[LDA on r2SCAN+rVV10 geometries] unsupported 8-cation-layer (101) slab cleaved from ferroelectric o-HfO2 (Pca21), polar axis c, with 1 × (3 O replaced by 2 N) on each face per 36 Å² cell, faces named by its polarization as cut (remark: not checked against measurements): relative energy of the parent bulk polymorph, referenced to bulk monoclinic P21/c = 48.6 meV per cation
[PBEsol on r2SCAN+rVV10 geometries] slab model of the tetragonal ZrO2 (112) surface (P42/nmc, free-standing, 8 cation layers), 1 O removed from each face of the 37 Å² slab cell with 2 F added for each one, indexed using cell edges of 3.6, 3.6 and 5.2 Å (remark: not checked against measurements): relative energy of the parent bulk polymorph, referenced to bulk monoclinic P21/c = 78.7 meV per cation
[one-shot HSE06 on r2SCAN+rVV10 orbitals and geometries] unsupported 2-cation-layer Hf0.5Zr0.5O2 (010) slab cleaved from the centrosymmetric orthorhombic Pbcn phase, indexing cell: 4.9 × 5.7 × 5.2 Å, cation order: alternating Hf/Zr planes, adsorbates: none (remark: not checked against measurements): relative energy of the parent bulk polymorph, referenced to bulk monoclinic P21/c = 82.2 meV per cation